First-principles data

wurtzite GaN (P63mc), P on N's site next to Sc on Ga's site, net spin 1 μB at charge +1 and 0 μB at charge 0 / DD-r2SCAN (remark: the pair isn't bound at some charges; such values missed their lab check) / 1D effective phonon energy ħΩ, charge +1, +1/0 CCD: 34 meV / reorganization energy in charge state 0, from the optimized geometry of charge state +1: 0.59 eV / HR factor, q = 0, starting at the q = +1 geometry: 13 / 1D effective phonon energy ħΩ, charge 0, +1/0 CCD: 39 meV / emission linewidth at 0 K for electron capture by the +1 charge state: 0.42 eV
rutile titania, Hg substitutional on Ti, overall spin moment 1 μB when the defect charge is -1, 0 μB when it is -2 / r2SCAN (remark: one charge is never the lowest (negative U); depends on the cell's size; such values missed their lab check) / 1D effective phonon energy ħΩ, charge -1, -1/-2 CCD: 33 meV / reorganization energy in charge state -2, from the optimized geometry of charge state -1: 0.77 eV / HR factor, q = -2, starting at the q = -1 geometry: 18 / 1D effective phonon energy ħΩ, charge -2, -1/-2 CCD: 34 meV / emission linewidth at 0 K for electron capture by the -1 charge state: 0.48 eV